First-principles data

crystal, space group, functional, result
Zr2Mn3Cu, R-3m, r²SCAN, net magnetic moment 1.27 μB per atom
Li2MnTeO6, P-31c, GGA-PBE, density 4.52 g/cm³; energy above competing phases -35 meV/atom; cohesive energy 4.44 eV/atom
Sr(N3)2, I422, r²SCAN, net magnetic moment 0.00 μB per atom
VF2, P4_2/mnm, r²SCAN+rVV10, theoretical least direct gap 2.03 eV
BaSO4, Pnma, a learned potential, "height above the crystal of the lowest other structure that a search finds, as a learned potential, and not DFT, relaxes both 37 meV per atom"
BaS2O7, P1, HSE, formation energy -1.88 eV per atom
Rb2Nb3Tc3Te6, P-6, GGA-PBEsol, net magnetic moment 0.00 μB per atom
Pb2Bi2O4Te, I4/mmm, r²SCAN, volume 20.7 Å³ per atom
TiVO4, Cmmm, r²SCAN, formation energy -2.94 eV per atom
SrAgO2, C2/m, r²SCAN, density 6.09 g/cm³; energy above competing phases 111 meV/atom
CaEu2Cl6, P-3, r²SCAN, largest atomic moment 6.89 μB; magnetisation 0.73 T; lead of parallel spins over the best other order 1 meV per magnetic atom
Cs2LiCrBr6, P-3m1, r²SCAN+rVV10, volume 30.4 Å³ per atom